DFT results

## Hf1 Pt1 Si1 (Pnma, No. 62), (010) face, 3.9 Å film
SevenNet-l3i5 (machine-learned potential) results
surface energy γ: 1.73 J m⁻²

## Ge2 Sc2 Te5 (P-3m1, No. 164), neutral scandium vacancy, 36-atom cell, from the pure elements
rev-vdW-DF2 results
E_f: 4.25 eV